First-principles data

1. ScHfIrCo [F-43m]: PBEsol+DMFT largest lasting moment of a d shell in the paramagnet 0.666 μB, largest instantaneous moment of a d shell 1.517 μB, mass enhancement of the quasiparticles 1.974
2. BaFeCoP2 (barium iron cobalt phosphide) [No. 119]: PBEsol+DMFT largest lasting moment of a d shell in the paramagnet 0.145 μB, largest instantaneous moment of a d shell 1.705 μB, mass enhancement of the quasiparticles 1.235
3. CoPd5As (cobalt palladium arsenide) [No. 123]: PBEsol+DMFT largest lasting moment of a d shell in the paramagnet 1.914 μB, largest instantaneous moment of a d shell 2.015 μB
4. TiNiAs (titanium nickel arsenide) [No. 62]: PBEsol+DMFT largest lasting moment of a d shell in the paramagnet 0.196 μB, largest instantaneous moment of a d shell 1.641 μB, mass enhancement of the quasiparticles 1.253
5. intermetallic TiMnCoSn [No. 216], Mn_Ti⁰, 32-atom cell: PBEsol+DMFT largest lasting moment of a d shell in the paramagnet 3.211 μB, largest instantaneous moment of a d shell 3.431 μB
6. Y3NiAl3Ge2 [P-62m], (10-10) surface, 6.0 Å film: PBEsol+DMFT largest lasting moment of a d shell in the paramagnet 0.048 μB, largest instantaneous moment of a d shell 0.999 μB, mass enhancement of the quasiparticles 1.038
7. CrZn6 [I4/mmm], Li substituting for Zn (site 1 of 2), 1 in 24: PBEsol+DMFT largest lasting moment of a d shell in the paramagnet 2.038 μB, largest instantaneous moment of a d shell 2.730 μB
8. Ca2CoPt3Si4 (calcium cobalt platinum silicide) [No. 115], V_Si⁰ (site 2 of 3), 30-atom cell: PBEsol+DMFT largest lasting moment of a d shell in the paramagnet 0.464 μB, largest instantaneous moment of a d shell 1.430 μB
9. LiFePb2O6 (lithium iron lead oxide) [No. 15]: PBEsol+DMFT (remark: not the ground state) largest lasting moment of a d shell in the paramagnet 4.704 μB, largest instantaneous moment of a d shell 4.732 μB
10. CaCuF5 (calcium copper fluoride) [No. 15], O_F (site 1 of 3), 10% O: PBEsol+DMFT (remark: not the ground state) largest lasting moment of a d shell in the paramagnet 1.330 μB, largest instantaneous moment of a d shell 1.535 μB
11. NaMnBi [P4/nmm], Ge substituting for Bi, 1 in 8: PBEsol+DMFT largest lasting moment of a d shell in the paramagnet 4.619 μB, largest instantaneous moment of a d shell 4.663 μB
12. intermetallic Sc3Co2Ga [No. 123]: PBEsol+DMFT largest lasting moment of a d shell in the paramagnet 0.281 μB, largest instantaneous moment of a d shell 1.434 μB
13. intermetallic Fe3Pt(0001) slab [No. 166], 3.4 Å film: PBEsol+DMFT largest lasting moment of a d shell in the paramagnet 2.820 μB, largest instantaneous moment of a d shell 2.945 μB
14. TiMn2Sb (titanium manganese antimonide) [No. 225], (110) surface plane, 8.5 Å film: PBEsol+DMFT largest lasting moment of a d shell in the paramagnet 2.171 μB, largest instantaneous moment of a d shell 2.755 μB
15. intermetallic MnCoAl2 [No. 225]: PBEsol+DMFT largest lasting moment of a d shell in the paramagnet 2.133 μB, largest instantaneous moment of a d shell 2.642 μB
16. ZrWCoSi2 [I-4m2], neutral Si vacancy, 25-atom cell: PBEsol+DMFT largest lasting moment of a d shell in the paramagnet 0.265 μB, largest instantaneous moment of a d shell 1.448 μB
17. FeGeNi2O6 [No. 146], V_Fe⁰, 40-atom cell: PBEsol+DMFT largest lasting moment of a d shell in the paramagnet 4.690 μB, largest instantaneous moment of a d shell 4.722 μB
18. VHfTaO6 (vanadium hafnium tantalum oxide) [No. 102], (100) surface plane, 4.7 Å film: PBEsol+DMFT largest lasting moment of a d shell in the paramagnet 1.938 μB, largest instantaneous moment of a d shell 2.146 μB
19. CrS8Sb3 [No. 166], Cr_Sb⁰, 24-atom cell: PBEsol+DMFT largest lasting moment of a d shell in the paramagnet 3.078 μB, largest instantaneous moment of a d shell 3.321 μB
20. intermetallic MnFe2Al3, thin (101)-oriented layer, about 8 Å thick ({310} on the underlying cubic axes), with Ga for the outermost Al: PBEsol+DMFT largest lasting moment of a d shell in the paramagnet 2.905 μB, largest instantaneous moment of a d shell 3.205 μB
21. intermetallic WPd4 [No. 87]: PBEsol+DMFT largest lasting moment of a d shell in the paramagnet 0.028 μB, largest instantaneous moment of a d shell 0.770 μB, mass enhancement of the quasiparticles 1.028
22. Cl6GeKV [No. 149]: PBEsol+DMFT largest lasting moment of a d shell in the paramagnet 2.029 μB, largest instantaneous moment of a d shell 2.239 μB
23. CuNi3Sn2Sb (copper nickel tin antimonide) [No. 8]: PBEsol+DMFT largest lasting moment of a d shell in the paramagnet 0.045 μB, largest instantaneous moment of a d shell 0.960 μB, mass enhancement of the quasiparticles 1.177
24. HfNbMn2 [Fm-3m]: PBEsol+DMFT largest lasting moment of a d shell in the paramagnet 0.292 μB, largest instantaneous moment of a d shell 1.882 μB, mass enhancement of the quasiparticles 1.370